Computed values

Calculations on a (110) slab of Pd2AuZn (Fm-3m) (11.0 Å film) with r2SCAN yield a workfunction of 4.87 eV. Calculations on a neutral Ni-on-Ru antisite in RuNiCu2Al4 (Amm2) (32-atom cell, from the pure elements) with PBEsol yield a formation enthalpy of 0.33 eV. With r2SCAN, we obtain for Sc2BiSbO8 (Cmmm) a hole conductivity effective mass (directional harmonic mean) of 1.701 m_0. Calculations on CdHgV2O6 (P1) with HSE06+D3(BJ) (remark: doubtful) yield a hole conductivity effective mass (directional harmonic mean) of 0.479 m_0. Calculations on the (100) surface of CdHg2S3 (Cmc21) (12.4 Å film) with HISS+SOC yield a computed minimum direct band gap of 2.377 eV. Calculations on a neutral aluminum antisite on the copper site (next to 3 Ag, 6 Al, 2 Cu and 3 Ni) in NiAgCu4Al2 (R3m) (32-atom cell, from the pure elements) with HSE06 (remark: doubtful: it includes the strain energy of another functional's geometry) yield a formation enthalpy of -0.69 eV. Calculations on a mercury atom occupying a cadmium lattice site (next to 2 Se and 2 Te) in MgCd2SeTe2 (Imm2) (1 in 10) with r2SCAN+D3(BJ)+SOC (remark: doubtful: it includes the strain energy of another functional's geometry) yield a substitution energy E_sub of 0.81 eV. With HSE12s, we obtain for a neutral Sn-on-Pd antisite in PdCuSn (I4/mmm) (30-atom cell) a DOS within ~0.4 eV of EF of 0.269 states/eV per atom. Calculations on a neutral sulfur vacancy (site 3 of 4) in TaNb2WS8 (P-6m2) (48-atom cell) with r2SCAN+SOC yield a DOS within ~0.4 eV of EF of 0.419 states/eV per atom. Calculations on a (11-20) slab of HfTiNi2Si2 (R3m) (7.9 Å film) with r2SCAN yield a specific surface energy of 2.52 J m⁻². Calculations on a neutral zinc antisite on the tellurium site (site 4 of 8) in ordered Hg0.625Zn0.375Te (P1) (32-atom cell, from the pure elements) with LDA (remark: doubtful: it includes the strain energy of another functional's geometry) yield a formation enthalpy of 2.38 eV. Calculations on Y4SnN2S (P-6m2) with PBEsol yield a DOS within ~0.4 eV of EF of 0.322 states/eV per atom. With LDA, we obtain for a lead atom occupying an indium lattice site in a sheet of InSbSe3 (1 in 4) a computed width of the largest electronic gap close to EF of 0.205 eV and a computed E_gap (HOMO-LUMO) of 0.000 eV. Calculations on a molybdenum atom occupying a vanadium lattice site (site 2 of 2) in V2Ir3Pt3 (P-6m2) (1 in 6) with r2SCAN yield a DOS within ~0.4 eV of EF of 0.867 states/eV per atom. Calculations on a phosphorus atom occupying a copper lattice site (site 2 of 2) in Cu3AsSe4 (I-42m) (1 in 12) with r2SCAN yield a substitution energy E_sub of 1.95 eV. With r2SCAN+SOC, we obtain for neutral carbon at an interstitial site in TaNi4Cu (F-43m) (24-atom cell) a DOS within ~0.4 eV of EF of 0.657 states/eV per atom.